We ran DFT-LDA on CuNi2Co3 [P4/mmm] (on the lattice of PtNi2Co3) and found that its net magnetic moment μ is 1.06 μ_B/atom.
We ran GGA-PBEsol on GaHf₂N [R3̄m, rhombohedral] and found that its formation energy from the elements is -1.18 eV atom⁻¹.